DFT results

Calculations on HfSn<sub>2</sub>SiO<sub>8</sub> [Pmmn] with SevenNet-0 (machine-learned potential) yield a bulk modulus B<sub>0</sub> of 203 GPa.
With MACE-MPA-0 (machine-learned potential), we obtain for Pt2TiTeSe5 [Cm] (on the lattice of Pt2PdTeSe5) (remark: doubtful: it relaxed to a cell whose proportions differ from the given one's by over 8%) a bulk modulus B<sub>0</sub> of 43 GPa.
Calculations on BaSmGe<sub>2</sub> (barium samarium germanide) [Cmcm] with PET-OMat-S (machine-learned potential) yield a bulk modulus B<sub>0</sub> of 42 GPa.
Calculations on the Hf-Zr-Pt-Pd compound Hf<sub>3</sub>Zr<sub>3</sub>PtPd [R3] with DFT-r2SCAN yield a bulk modulus B<sub>0</sub> of 136 GPa.
Calculations on Rb<sub>2</sub>CaMgSb<sub>2</sub> (rubidium calcium magnesium antimonide) [P-4m2] (cell parameters taken from Rb<sub>2</sub>CaMgBi<sub>2</sub>) with DFT-PBEsol yield a bulk modulus B<sub>0</sub> of 16 GPa.
Calculations on the Ti-Pt-Cu compound TiPt<sub>4</sub>Cu [F-43m] (cell parameters taken from TiCo<sub>4</sub>Cu) with DFT-PBEsol yield a bulk modulus B<sub>0</sub> of 888 GPa.
With EAM (force field), we obtain for the Co-Pt-Ni compound Co<sub>6</sub>PtNi<sub>5</sub> [Immm] a bulk modulus B<sub>0</sub> of 183 GPa.
With SevenNet-0 (machine-learned potential), we obtain for the Ba-Mg-Al compound BaMgAl<sub>3</sub> [I-4m2] a bulk modulus B<sub>0</sub> of 36 GPa.
Calculations on the Pd-Cu compound Pd<sub>3</sub>Cu<sub>4</sub> [Immm] with EAM (force field) (remark: doubtful: it relaxed to a cell whose proportions differ from the given one's by over 8%) yield a bulk modulus B<sub>0</sub> of 141 GPa.
With r2SCAN+D3(BJ), we obtain for Hf2S3Te [P3m1] (on the lattice of Pt2S3Te) a bulk modulus B<sub>0</sub> of 109 GPa.
Calculations on the Fe-Pt-Ni compound Fe<sub>5</sub>Pt<sub>4</sub>Ni [P4/mmm] with DFT-r2SCAN yield a bulk modulus B<sub>0</sub> of 215 GPa.
Calculations on Hf<sub>2</sub>MnFeIr<sub>2</sub>Al<sub>2</sub> [P-4m2] with rVV10 yield a bulk modulus B<sub>0</sub> of 192 GPa.